{"formula": "Pca2₁ HfO2 with Si on 6.25% and Ti on 6.25% of the cation sites", "case": "unstressed, disorder represented by a single Hf28Si2Ti2O64 quasirandom cell", "xc": "r2SCAN+rVV10", "remark": "not checked against measurements; the polar phase is strongly distorted; uncertain, as one strain is very soft", "K_VRH [GPa]": 168, "Hill shear modulus, G_H [GPa]": 72}